Calculated properties

Compound & Case & Method & Remark & Result \\
\hline
an O vacancy near the interface of amorphous HfO2 on amorphous SiO2 & 1.2 Å into the amorphous HfO2 from interface 1 & TASK & one site in one model; a metastable level in HSE06; the same calculation in HSE06 missed its lab check & transition level above valence band of amorphous HfO2 (+1/0) 3.35 eV \\
H_i near the a-HfO2/a-Al2O3 interface & 0.3 Å into the amorphous Al2O3 from interface 2, bonded to 1 O at charge +1, bonded to 2 Hf at charge -1 & HSE06 & one site in one model; not converged with the cell's size; its depth differs with its charge; this method missed its lab check & transition level above valence band of amorphous HfO2 (+1/-1) 3.26 eV; transition level below conduction band of amorphous HfO2 (+1/-1) 2.29 eV; transition level above valence band of amorphous Al2O3 (+1/-1) 3.03 eV; transition level below conduction band of amorphous Al2O3 (+1/-1) 2.41 eV \\